{"formula": "Mo3CrN4", "sg": "P-6m2", "case": "neutral interstitial H atom (H_i), supercell of 32 atoms", "xc": "DFT-r2SCAN", "density of states N(E) averaged over approximately EF ± 0.4 eV [states/eV per atom]": 0.543}
{"formula": "TiMoSi4", "sg": "F222", "case": "(110) surface, 6.1 Å film", "xc": "rVV10", "remark": "doubtful: it includes the strain energy of another functional's geometry", "E_surf [J/m2]": 2.40}
{"formula": "Sn3MgO4", "case": "sheet", "xc": "DFT-PBEsol", "unit-cell edge length a [Å]": 3.879, "lattice constant b [Å]": 7.550, "average nearest-neighbor distance [Å]": 2.094, "vertical distance between the top and bottom atoms [Å]": 2.383, "mean bond length at the Mg site for 4-fold coordination [Å]": 1.987}
{"formula": "Nb2AsP", "sg": "Imm2", "xc": "PW91", "remark": "doubtful: it includes the strain energy of another functional's geometry", "E_f [eV/atom]": -0.85}
{"formula": "tetraindium tritelluride", "sg": "R-3m", "xc": "RPBE", "remark": "doubtful", "density of states N(E) averaged over approximately EF ± 0.4 eV [states/eV per atom]": 0.443}
{"formula": "Ga2AlAs3", "sg": "Cm", "xc": "DFT-PBE", "mean bond length at the Al site for 4-fold coordination [Å]": 2.482}
{"formula": "hexagonal hafnium diboride(11-20)", "case": "6.3 Å thick film", "xc": "DFT-PBEsol", "density of states N(E) averaged over approximately EF ± 0.2 eV [states/eV per atom]": 0.362}
{"formula": "ZrPdTe4", "sg": "C2/m", "xc": "WC", "remark": "doubtful: it includes the strain energy of another functional's geometry", "E_f [eV/atom]": -0.52}
{"formula": "monoclinic AlNbO4", "sg": "C2/m", "case": "(001) surface, 6.2 Å film", "xc": "DFT-PBEsol", "E_vac − E_VBM [eV]": 6.89}
{"formula": "AlBN2", "sg": "Pm", "case": "O substitutional on N (ON) (4-fold site), site fraction 1/16", "xc": "MS2", "remark": "doubtful: it includes the strain energy of another functional's geometry", "substitution energy [eV]": -1.17}
{"formula": "Li4AlTaO6(010)", "sg": "Amm2", "case": "15.5 Å thick film", "xc": "vdW-DF-C09", "calculated Eg^dir [eV]": 3.410}
{"formula": "barium indium oxide", "sg": "Ima2", "case": "neutral In monovacancy (VIn) (4-fold site), 36-atom host supercell, chemical potentials taken from the elemental phases", "xc": "SevenNet-l3i5 (machine-learned potential)", "ΔEf [eV]": 6.11}
{"formula": "AlGa2B3N6", "sg": "Cm", "xc": "DFT-PBEsol", "bulk modulus B0 [GPa]": 248}
{"formula": "ScVC2", "sg": "R-3m", "xc": "WC", "density of states N(E) averaged over approximately EF ± 0.2 eV [states/eV per atom]": 0.222}
{"formula": "Ga3P2Sb", "sg": "P3m1", "case": "neutral Cu interstitial, 24-atom cell", "xc": "DFT-PBEsol", "maximum atomic displacement in the host lattice [Å]": 0.444}
{"formula": "2H-carborundum(10-10)", "sg": "P6_3mc", "case": "d_slab = 5.4 Å, hydrogen termination", "xc": "DFT-r2SCAN", "E_vac − E_VBM [eV]": 5.25}